Calculated properties

When LiBiHfPbO$_6$ (F$\bar{4}$3m) (at 9 GPa) is calculated with DFT-PBEsol, the theoretical smallest direct gap is 1.125 eV.
When SiWO5 (Pm) (+1% biaxial strain in the (001) plane) is calculated with rev-vdW-DF2, the E$_{strain}$ is 0.843 meV per atom and the mean in-plane stress (negative in compression) is 1.098 GPa.